First-principles data

With HSE06 on r2SCAN geometries, we obtain for an O atom (bonded to 2 In and 2 Zn; 3.53 Å from the defect) at interstitial H (charge -1; as a hydroxyl; nearest metals Zn at 2.3 Å, In at 2.4 Å, Zn at 2.4 Å, Zn at 2.5 Å and Zn at 2.8 Å) in amorphous InGaZnO4 (remark: such values missed their lab check; a learned potential made the glass; it may ionize in a larger cell; metals trap two of the electrons, and in HSE06 such forms are almost never as stable as charge +1; includes a lasting rearrangement of the glass) a ¹⁷O C_Q of -2.73 MHz. With PBEsol ΔSCF on r2SCAN+rVV10 geometries, we obtain for a C atom (bonded to 2 H, and to O and Si of the surface) of intact adsorbed CH2 on α-cristobalite SiO2(101) with 4.9 single silanols per nm² (coverage 0.61 per nm²) (remark: its lab check passed, but had no case like this; at best metastable, as a reacted form is lower) a C 1s core-level binding energy (CLBE, from the surface's pre-adsorption vacuum level, aligned to one measured peak) of 291.30 eV.